Simulation summary

With r2SCAN+U+rVV10, we obtain for Ni2NdSbO6 (space group R3, no. 146) a ΔHf of -2.02 eV atom⁻¹.
Calculations on Mn2TiWO6 (space group P21/c) with r2SCAN+U yield a ρ_calc of 6.73 g cm⁻³ and a decomposition energy ΔEd (compound minus competing phases) of 82 meV per atom.
With r²SCAN, we obtain for alpha-Zr (space group P63/mmc) a ΔHf of 0.01 eV atom⁻¹.
Calculations on Ba3(BO3)2 (barium orthoborate) (space group R-3c, no. 167) with r²SCAN yield a ρ_calc of 4.98 g cm⁻³, a decomposition energy ΔEd (compound minus competing phases) of 7 meV per atom and an energy of cohesion of 6.25 eV atom⁻¹.
Calculations on the (110) facet of Mn2VTi2C2 (space group I4/mmm, no. 139) with r²SCAN yield a workfunction of 4.41 eV.
Calculations on the (20-1) facet of GeTeSe (space group P2_1/m, no. 11) with r2SCAN+rVV10 yield a surface energy γ of 0.29 J/m².
With r²SCAN, we obtain for CuWO3 (space group P-4) (no spin) a ρ_calc of 7.02 g cm⁻³, an energy of cohesion of 5.80 eV atom⁻¹ and a N(EF) of 0.096 per eV per atom.
With r²SCAN, we obtain for the (312) facet of Co4Fe4C (space group I4/mmm, no. 139) a workfunction of 4.35 eV.